transition-state theory on rev-vdW-DF2//r2SCAN+rVV10 gives H2 adsorbed on O-bound tris(dimethylamido)molybdenum fragment from the reaction of Mo(NMe2)4 with surface O-H (byproduct HNMe2) on amorphous HfO2 having 6.7 OH per nm² (1.19 nm² surface unit cell, gas-phase pressure of 10 Pa) (remark: not checked against measurements; one patch of a glass that a learned potential made; the precursor's own reaction is doubtful) a log10 of the fractional coverage of physisorbed or chemisorbed intact molecules in equilibrium with the gas at 250 °C, not counting reactions of -8.3.
transition-state theory on r2SCAN+rVV10 gives bis(ethylcyclopentadienyl)ruthenium adsorbed on a full inhibitor layer of 3-hexyne (bound by hexyne + H* → C6H11*; 3.1 per nm²), less one molecule per cell, on O-terminated TiN(111) with 1 ML O on the sites of the next N layer and H on 1/3 of the O atoms (1.62 nm² surface unit cell, gas-phase pressure of 10 Pa) (remark: not checked against measurements; with estimated vibrations) a log10 of the fractional coverage of physisorbed or chemisorbed intact molecules in equilibrium with the gas at 250 °C, not counting reactions of -9.4.